[HSE06] RbBS2, thin (11-20)-oriented layer, about 8 Å thick, with Cs for the outermost Rb: calculated smallest valence-to-conduction band gap at the same k-point = 3.668 eV
[PET-OMat-S (machine-learned potential)] In2Ga6AsP3Sb4 (Fmm2): polycrystalline shear modulus in the Voigt-Reuss-Hill approximation = 30.80 GPa, Young's modulus (Voigt–Reuss–Hill average) = 77.15 GPa, highest zone-center phonon frequency of the computed cell = 307.2 cm-1, ΔH_mix relative to InGa3P2Sb2 (P-4m2) and InGa3As2Sb2 (P-4m2) = 0.558 meV atom⁻¹, ν_H = 0.253, empirical Vickers hardness estimate = 4.650 GPa
[OFR2] KMnCl3 (I4/mcm): largest single-site spin moment (m_max) = 4.365 Bohr magnetons; vs measured: KMnCl3 (orthorhombic, Pnma): ordered moment = 3.78 μB (for Mn, 1.4 K)
[r2SCAN+SOC] Ca4MgAg (P4/mmm), neutral interstitial Ca (Ca_i), 24-atom cell: density of states within about 0.4 eV of the Fermi energy = 0.806 states/eV per atom